{"formula": "tetragonal Nb2Si(100) surface", "sg": "I4/mcm", "case": "film 6.1 angstroms in thickness", "xc": "hybrid DFT (HSE06)", "electron work function [eV]": 3.38}
{"formula": "hexagonal AuPd2Sc3Mg3", "sg": "P-62m", "xc": "DFT (PBEsol)", "electronic density of states near the Fermi level (within about 0.2 eV) [states/eV per atom]": 0.882}
{"formula": "rhombohedral Al4Ga3As7", "sg": "R3", "case": "neutral As-on-Al antisite defect (As_Al) (site 2 of 2), 28-atom supercell", "xc": "DFT (r2SCAN)", "mean radial shift ⟨Δr⟩ of the defect's first neighbours (negative if inward) [Å]": 0.146, "greatest distance moved by any host atom [Å]": 0.185}
{"formula": "monoclinic TaTe3", "sg": "P21/m", "case": "free-standing 2D crystal, 1 layer thick", "xc": "optB86b-vdW", "remark": "doubtful: it includes the strain energy of another functional's geometry", "E_f [eV atom⁻¹]": -0.20}
{"formula": "rhombohedral AlCu3Ag3", "sg": "R3m", "xc": "hybrid DFT (HSE06)", "electronic density of states near the Fermi level (within about 0.4 eV) [states/eV per atom]": 0.229}
{"formula": "YNi3AlB", "sg": "P6/mmm", "case": "neutral C interstitial, 36-atom cell, from the pure elements", "xc": "BEEF-vdW", "remark": "doubtful: it includes the strain energy of another functional's geometry", "energy of formation [eV]": 2.14}
{"formula": "trigonal Ga4In2P5As", "sg": "P3m1", "xc": "SevenNet-0 (machine-learned potential)", "E_f [eV atom⁻¹]": -0.32}
{"formula": "orthorhombic TiCaO3", "sg": "Pnma", "case": "As dopant on an O site (As_O) (5-fold site), 1-in-24 replacement", "xc": "DFT-LDA", "total spin moment per cell [μB]": 1, "largest on-site spin moment [μB]": 0.664}
{"formula": "monoclinic ScSeS", "sg": "C2/m", "xc": "DFT (PBEsol)", "electronic density of states near the Fermi level (within about 0.4 eV) [states/eV per atom]": 0.151}
{"formula": "tetragonal MoAgLiO4(100) surface", "sg": "I-4", "case": "film 7.6 angstroms in thickness", "xc": "hybrid DFT (HSE06)", "calculated E_g^dir [eV]": 4.520}
{"formula": "hexagonal Ni6MgP4", "sg": "P-6m2", "xc": "hybrid DFT (HSE06)", "remark": "doubtful: it includes the strain energy of another functional's geometry", "E_f [eV atom⁻¹]": -0.56}
{"formula": "SnGeSeTe", "sg": "Cc", "case": "(010) surface, 4.2 Å film", "xc": "DFT (PBEsol)", "avg. NN distance r_NN [Å]": 2.665, "height difference between the highest and lowest nuclei in the film [Å]": 2.040, "minimum interatomic distance [Å]": 2.553}